Compound & Space group & System & Method & Remark & Result \\
\hline
MeOH adsorbed on TiN(111), with a full layer of O in the places of the next N & - & molecular adsorption, coverage 1.08 nm⁻² & rev-vdW-DF2 & an idealized termination & shortest bond from adsorbate O to surface Ti 2.25 Å \\
near-interfacial V_O in Si0.5Ge0.5(001)/SiO2/HfO2 (Si0.5Ge0.5 pseudomorphic to Si) & - & 0.1 Å into the amorphous SiO2 from interface 1, the upper (001) face of Si0.5Ge0.5 against SiO2, at a site bonded to 2 Si, Fermi level at the VBM of Si0.5Ge0.5, against O2 molecules & HISS & one site in one model; not converged with the cell's size; not checked against measurements & formation energy (charge -2) 9.20 eV \\
a free-standing (100) film of 6 cation layers cut from antipolar orthorhombic (Pbca) ZrO2 & - & indexed on a 10.1 × 5.3 × 5.1 Å cell, with 2 × (O replaced by 2 F) on each face per 27 Å² cell & r2SCAN+rVV10 & not checked against measurements & mean bond length in cation layer 1 (counted from the surface, mean of both faces) 2.112 Å; mean bond length in cation layer 2 (counted from the surface, mean of both faces) 2.145 Å; mean bond length in cation layer 3 (counted from the surface, mean of both faces) 2.148 Å \\
BaZrO3 with the perovskite structure & - & (111) epilayer with 0% biaxial strain, sp. gr. C2/c, pseudocubic a ≤ b ≤ c & DFT (LDA) & the same calculation in PBEsol on the r2SCAN+rVV10 structure missed its lab check; its symmetry isn't settled & optical permittivity along a 4.91; optical permittivity along b 4.91; optical permittivity along c 4.97 \\
InGaZnO4 (amorphous, quench rate = 3 K/ps) & - & O atom (bonded to 2 In and 1 Ga; to 2 In and 2 Ga without the defect; 3.84 Å from the defect) at interstitial H (charge -1; as a hydroxyl; nearest metals Ga at 2.4 Å, Ga at 2.4 Å, Zn at 2.5 Å, In at 3.1 Å and In at 3.2 Å) & DFT-r2SCAN & not checked against measurements; a learned potential made the glass; metals trap two of the electrons, and in HSE06 such forms are almost never as stable as charge +1; includes a lasting rearrangement of the glass; without the cell's charged background, about 0.2 eV higher per unit of positive charge; with the core hole its sign may differ & initial-state O 1s binding-energy shift (relative to its element's mean in the defect-free film) -0.31 eV; initial-state O 1s binding-energy shift (relative to the same atom without the defect) -0.04 eV \\
Mg in place of Al paired with O in place of N at the 180° domain wall on (11-20) in wurtzite AlN & - & the armchair inversion boundary, charge 0, defect at (0.333, 0.667, 0) and (-0.333, 0.333, 0) of the non-polar parent's cell, one defect per 107 Å² of wall, wall moving held flat & HSE06 on r2SCAN+rVV10 geometries & not checked against measurements & highest overall climb for the wall to pass the defect (easier direction) 2.124 eV; highest overall climb for the wall to pass the defect (harder direction) 2.141 eV; barrier for the same area of wall without the defect 2.017 eV \\
neutral Hf atom interacting with a neutral Pt atom in vacuum & - & lowest state found, a positive value means Pt is the positive end of the dipole & scalar-relativistic r2SCAN & - & dipole moment (0.45 Å apart) -1.44 D; dipole moment (0.5 Å apart) -2.02 D; dipole moment (0.6 Å apart) -2.00 D; dipole moment (0.7 Å apart) 0.93 D; dipole moment (0.8 Å apart) -4.21 D; dipole moment (0.9 Å apart) -4.48 D \\
AlH(CH2CHCH2)* dissociation into AlH* and CH2CHCH2* on the Al/Ir-terminated IrAl(110) surface & - & - & r2SCAN+rVV10//rev-vdW-DF2 & the same calculation in rev-vdW-DF2 missed its lab check & activation barrier from the adsorbed reactant 0.60 eV \\
SF4 on α-quartz SiO2(0001) with 9.7 geminal silanols per nm² & - & molecular adsorption, coverage 0.70 nm⁻² & ωB97M-V//r2SCAN+rVV10 & the same calculation in r2SCAN+rVV10 missed its lab check & adsorption energy (negative if bound) -0.34 eV \\
Cl/Si(110) & - & reaction PH3(g) + Cl* → PH2* + HCl(g) (exchange with a surface group; the two bonds swap partners) at a surface Si atom, lateral cell area of 1.25 nm² & r2SCAN+rVV10 & includes the strain of a crowded layer & length of the new P-Si bond in the product 2.29 Å \\
cubic Al & Fm-3m, No. 225 & isolated [100] nanowire with a diameter of 0.45 nm, made, 4 atoms per unit cell, T = 300 K, transport along the wire axis & DFT-r2SCAN & not checked against measurements; magnetic here, unlike the bulk, perhaps spuriously; another spin state competes; gapped, so only thermal carriers conduct and the value is very unsure & ballistic conductance 0.137 G₀; ballistic conductance per cross-sectional area 0.0665 ×10¹⁵ S/m²; ratio to the bulk's ballistic conductance per area 0.0451; ratio to the bulk's conductivity (at the same constant relaxation time) 0.0145 \\
Si0.5Ge0.5(100) with OH and H coadsorbed at the Si and Ge sites, respectively, of every dimer, on alternate sides of the row & - & surface Si atom (bonded to 2 Si and Ge, and to O of the adsorbate; 2.8 Å below the adsorbate-free surface's top heavy atom) beside reacted O2 (inserted into a surface Si-Si bond), adsorbed at an areal density of 0.82/nm² & r2SCAN on r2SCAN+rVV10 geometries & one random arrangement of the alloy; other products may be lower & Bader charge of Si (ground state) 0.91 e; Bader charge of Si (with the core hole, counting its charge) -0.09 e \\
electron-attachment-induced cleavage of vapor-phase SnF2(NH2)2 into neutral SnF(NH2)2 and the atomic fluorine anion & - & - & PBE0-D3(BJ)//ωB97X-D3(BJ) & not checked against measurements & thermochemical threshold energy at 0 K 1.47 eV \\
Zr at the coincidence interface of Cu(111) with Si-terminated 3C-SiC(111) & - & most stable site, one solute atom per 0.72 nm², matched at 13:9 surface cells, rotated by 13.9°, SiC strained by -1.4% and -1.4% & DFT-r2SCAN & an idealized interface, with no sites tried inside the SiC & shortest Zr-Cu distance from the solute 2.59 Å; shortest Zr-C distance from the solute 2.60 Å; shortest Zr-Si distance from the solute 2.73 Å; Bader charge of the Zr solute 1.52 e; Hirshfeld magnetic moment of the Zr solute 0.00 μB; Voronoi volume of the Zr solute 13.5 Å³ \\
gaseous ZnEt2(SMe2)⁺ & - & doublet, cation of: (dimethyl sulfide)diethylzinc & ωB97X-D3(BJ) & - & shortest Zn-C distance (center to ligand) 1.962 Å; longest Zn-C distance (center to ligand) 2.276 Å; Zn-S distance 2.345 Å; C-Zn-C angle 110 degrees; smallest C-Zn-S angle 101 degrees; largest C-Zn-S angle 149 degrees \\
gas-phase dissociative ionization e⁻ + iPr → C3H6 + H⁺ + 2 e⁻ & - & parent molecule: isopropyl radical & CCSD(T)//ωB97X-D3(BJ) & not checked against measurements & thermochemical threshold energy at 0 K 15.10 eV \\